DFT results

HfO2 [Pca21], N on O's site next to N on O's site, charge +1, spin 1/2, on the O site with 3 Hf at a mean 2.10 Å and the O site with 3 Hf at a mean 2.10 Å, about C1 symmetry, nucleus: Hf with 5 O at 2.03 to 2.19 Å and 2 N at 2.05 to 2.19 Å, 2.05 Å from the atom with the most spin
functional: PBEsol on HSE06 geometries
remark: the electron may be partly the host's own
Voronoi spin population of the atom: 0.004 electrons

4H-carborundum [P63mc], beryllium atom occupying a silicon lattice site paired with a scandium atom occupying a silicon lattice site, 4H polytype, charge 0, spin 1/2, on the quasi-cubic site of Si and the quasi-cubic site of Si, about C1 symmetry, nucleus: Sc with 5 C at 2.12 to 2.91 Å, part of the defect, 3.79 Å from the atom with the most spin
functional: DFT-HSE06
Voronoi spin population of the atom: 0.031 electrons
atomic s spin population ρs (PAW sphere): 0.001 electrons
local p-channel spin population (PAW-sphere projection): 0.010 electrons
d-orbital spin population in the atom's PAW sphere: 0.014 electrons